When the band of the O-H stretch of weakly hydrogen-bonded OH bonded to Si (the higher in wavenumber of 2 such; one mode per cell) at the reacting site before the step Mg-O-H* + Hf(NMe2)4 → Mg-O-Hf(NMe2)3* + HNMe2 (earlier: MgCp2 binds at O-H and loses Cp as CpH, then H2O replaces the grafted group's Cp with OH, releasing CpH) on hydroxylated (101) face of α-cristobalite SiO2 with 4.9 OH nm⁻² present as single silanols (cell area 1.6 nm²) is calculated with rev-vdW-DF2 (remark: other bonds also changed, which the equation doesn't show), the mean length of the stretching bonds is 0.981 Å.